DFT results

Compound  Case  Theory  Remark  Result
pristine Rh(111)  F atom (bonded to C; F-C 1.38 Å; one of 2 alike) of intact adsorbed hexafluorobutadiene, surface coverage 1.01 nm⁻²  RPBE ΔSCF on r2SCAN+rVV10 geometries  not checked against measurements  F 1s binding energy shift relative to F bonded to C in gas-phase C4F6 (1.35 Å from its heavy neighbor), with the adsorbate-free surface's work function added -3.87 eV
dried amorphous SiO2, with strained, exposed Si and 1.4 free OH per nm²  F atom (in CF2; bonded to C; one of 2 alike) of reacted CF2 (inserted into a surface Si-O bond), coverage 0.69 per nm²  r2SCAN ΔSCF on r2SCAN+rVV10 geometries  not checked against measurements; one small patch, and a learned potential made the glass; the surface is metastable, as it has a lower form; other products may be lower  F 1s BE shift (reference: F attached to C in CF2 vapor) -2.68 eV; F 1s initial-state shift vs. C-bound F in CF2(g) -1.41 eV; F 1s core-level shift minus its initial-state part, relative to F bonded to C in gas-phase CF2 -1.27 eV